Cl on S's site near the interface of amorphous HfO2 on monolayer MoS2 (z = 1.3 Å into the MoS2 monolayer, with z = 0 at interface 1) was studied in HSE06+D3(BJ) (remark: one site in one model; a metastable level; includes a wider rearrangement of the stack; a broken-symmetry spin state; its depth differs with its charge; this method missed its lab check), where its Fermi level at the -1/-2 charge-state crossover, relative to the monolayer MoS2 VBM equals 1.57 eV.